[PBEsol] CrSn3 (space group I4/mmm): net magnetization = 1.00 Bohr magnetons per atom
[HSE06] C14H24CoN2O15As4 (space group C2/c), on the lattice of C14H24CoN2O15P4 (remark: doubtful: the run may have ended in a false, metastable or unconverged electronic or spin state): net magnetization = 0.02 Bohr magnetons per atom
[HSE06] HfVS3Te (space group P3m1), (0001)-plane biaxial strain: -3% (remark: doubtful: the k-mesh, or the interpolation on it, may be too coarse): net magnetization = 0.24 Bohr magnetons per atom
[r2SCAN-L] InFeIr2 (space group P4/mmm), ordered P4/mmm structure with 67% unlike-atom pairs: net magnetization = 1.05 Bohr magnetons per atom
[LDA] Sc3CrN (space group Pm-3m) (remark: not the ground state): net magnetization = 0.75 Bohr magnetons per atom
[LDA] MnPd3Zn4 (space group P4/mmm), (001)-plane biaxial strain: +2%: net magnetization = 0.37 Bohr magnetons per atom
[LDA] Ru3Ir3Co (space group Cm), parallel magnetic moments: net magnetization = 0.19 Bohr magnetons per atom
[TPSSh] Mg4MnCd3S4Te4 (space group Cm), uniaxial [010] strain of +1.5%: net magnetization = 0.31 Bohr magnetons per atom